Computed values

With r²SCAN, we obtain for TaFeRu2 in Fm-3m a d ln M/d ln V of 0.45 and a bulk modulus of 253 GPa.

With r²SCAN, we obtain for LaMn₆Ge₆ in Immm, no. 71 a first-neighbor distance r(Ge–Ge) of 2.43 Å, a nearest-neighbour bond length d(Mn–Ge) of 2.54 Å and a nearest-neighbour bond length d(La–Ge) of 2.88 Å.

Calculations on C18H10S2 in P21/c with r2SCAN+rVV10 yield a calculated bandgap of 2.1 eV.

With r²SCAN, we obtain for CmSb3O9 in Cmcm a per-atom curium 6d orbital population (occupied states) of 1.0, a centre of the filled Cm 6d band with respect to the valence band maximum of -2.91 eV, a per-atom curium 5f orbital population (occupied states) of 7.1, a centre of the filled Cm 5f band with respect to the valence band maximum of -1.11 eV, an antimony 5s occupation number per atom of 0.7 and a DOS-weighted average of E − E_VBM over occupied Sb 5s states of -8.25 eV.

Calculations on TiCoNiCu in F-43m, no. 216 with r²SCAN yield a paramagnetic Curie temperature θp of -173 K.

With r²SCAN, we obtain for MnCo₂Ru in P4/mmm, no. 123 a cell volume per atom of 12 Å³ per atom.

Calculations on Ba2AgAs3 in Fmmm with HSE06 yield a calculated bandgap of 0.0 eV.

With r²SCAN, we obtain for schiavinatoite (NbBO₄) a Pugh's ductility index (B/G) of 1.77, a longitudinal acoustic velocity of 9.68 km s⁻¹, a transverse acoustic velocity of 5.49 km s⁻¹, a mean acoustic wave velocity of 6.11 km s⁻¹, a θD of 878 K and a minimal lattice thermal conductivity (k_min) of 2.7 W m-1 K-1.

With r²SCAN, we obtain for Cs2Ca(SeO3)2 in R-3m a convex hull distance ΔE_hull of 0.0 meV atom⁻¹, a cohesive energy per atom of 4.13 eV atom⁻¹ and a density of 4.38 g/cm³.

With r2SCAN+rVV10, we obtain for Y₆GeSi₂Te₃ in C2/m, no. 12 a Fermi-level DOS projected onto Y 4d orbitals (per eV per Y atom) of 0.13, a Fermi-level DOS projected onto Ge 4s orbitals (per eV per Ge atom) of 0.00, a Fermi-level DOS projected onto Ge 4p orbitals (per eV per Ge atom) of 0.12, a Fermi-level DOS projected onto Si 3p orbitals (per eV per Si atom) of 0.12, a Fermi-level DOS projected onto Te 5s orbitals (per eV per Te atom) of 0.00 and a Fermi-level DOS projected onto Te 5p orbitals (per eV per Te atom) of 0.055.

Calculations on Ni₃Pt in Imm2, no. 44 with r²SCAN yield an interband part of Im ε(ω) at a photon energy of 0.5 eV of 122, an interband part of Im ε(ω) at a photon energy of 0.75 eV of 57, an interband part of Im ε(ω) at a photon energy of 1 eV of 39, an interband part of Im ε(ω) at a photon energy of 1.25 eV of 41, an interband part of Im ε(ω) at a photon energy of 1.5 eV of 38 and an interband part of Im ε(ω) at a photon energy of 2 eV of 23.

With r2SCAN+rVV10 shifted to the HSE06 gap, we obtain for MoO₂IBr in Cc, no. 9 a calculated excess of the optical onset over the energy gap of 0.20 eV, a direct absorption onset at α = 10 μm⁻¹ of 1.14 eV, an optical absorption coefficient for vertical transitions at a wavelength of 589 nm of 50 per μm and a η_max of an ideal 0.5 μm thick solar cell (direct transitions only) of 23.8 %.

With r²SCAN, we obtain for CaNbVIr₂ in I-4m2, no. 119 an interband part of Im ε(ω) at a photon energy of 3 eV of 10 and an interband part of Im ε(ω) at a photon energy of 5 eV of 15.

With r²SCAN, we obtain for CoPd6Zn in P4/mmm a L* value of 85, a colour parameter a* of 2, a yellowness (b*) of 3 and a chroma C* of 3.

Calculations on Mo₄MnSiB₂ in I4/mcm, no. 140 with r²SCAN yield an avg. Bader vol. (Mo) of 13.9 Å³, an avg. Bader vol. (Mn) of 9.6 Å³, an avg. Bader vol. (Si) of 14.0 Å³ and an avg. Bader vol. (B) of 8.8 Å³.

Calculations on SrMnF₄ in I4/mcm, no. 140 with r2SCAN+U yield a me* in the ab plane of 0.59 m₀ and an electron m* (∥ c) of 0.63 m₀.

Calculations on Sr₃PdSn₃Ge₂ in P-62m, no. 189 with r²SCAN yield a C11 of 70.3 GPa, a C12 of 54.2 GPa, a C13 of 30.9 GPa, a C33 of 106 GPa and a C44 of 36.2 GPa.

With r²SCAN, we obtain for V5C2 in C2/c a cell volume per atom of 11 Å³ per atom.

With r²SCAN, we obtain for PaPuV2O8 in P1 a nearest-neighbour bond length d(V–O) of 1.83 Å, a nearest-neighbour bond length d(Pa–O) of 2.17 Å and a nearest-neighbour bond length d(Pu–O) of 2.25 Å.

Calculations on Ho₇FeI₁₂ in R-3, no. 148 with r2SCAN+rVV10 yield a μ_Fe (excl. 4f moments) of -0.52 μ_B.

Calculations on ZrTa₃Nb₄ in P4/mmm, no. 123 with r²SCAN yield an optical reflectivity R at 450 nm of 48 %, an optical reflectivity R at 550 nm of 43 %, an optical reflectivity R at 633 nm of 57 % and an optical reflectivity R at 650 nm of 61 %.

Calculations on the 151Eu Mössbauer resonance in EuPd(IO₃)₄ in P1, no. 1 with r²SCAN yield a Eu isomer shift δ (vs. EuF₃) of -10.2 mm/s, a Eu Mössbauer quadrupole coupling constant e²qQ of 17.03 mm/s, a Vzz at the Eu nucleus of 13.5 ×10²¹ V/m² and a Eu-site field-gradient asymmetry parameter of 0.58.

Calculations on C₁₃H₁₀N₂O₄ in P2₁, no. 4 with r2SCAN+rVV10 yield a calculated minimum vertical gap between the valence and conduction bands of 2.62 eV.

With r²SCAN, we obtain for Ca₄GeP in P4/mmm, no. 123 a C11 of 78.4 GPa, a C12 of 36.7 GPa, a C13 of 14.8 GPa, a C33 of 99.2 GPa, a C44 of 20.1 GPa and a C66 of 43.5 GPa.